DFT results

When an O atom (bonded to 1 In, 1 Ga and 1 Zn at 1.84 to 2.12 Å) in amorphous InGaZnO4 of low density (4.75 g/cm³) (defect-free, quenched sample 5) is calculated with LAK on r2SCAN geometries (remark: such values missed their lab check; a learned potential made the glass), the ¹⁷O C_Q is 3.41 MHz.